Calculated properties

an O vacancy with added F near the interface of amorphous HfO2 on amorphous SiO2, 2.0 Å into the amorphous HfO2 from interface 1 / HSE06 (remark: one site in one model; shallow levels aren't counted) / lowest-formation-energy charge state across the whole amorphous HfO₂ band gap 1 e